Calculated properties

- Cu$_{5}$P (space group Cmmm): DFT (r2SCAN) (remark: metallic, and in good metals electrons carry most of the heat) Pugh's ratio B/G 3.05, longitudinal sound velocity 5.18 km/s, transverse sound velocity 2.48 km/s, v$_{m}$ 2.79 km/s, Debye temp. 366 K, minimum lattice thermal conductivity κ$_{min}$ 1.1 W/mK
- WZnAl2 (space group I4/mmm): DFT (r2SCAN) heat of formation -0.2 eV/atom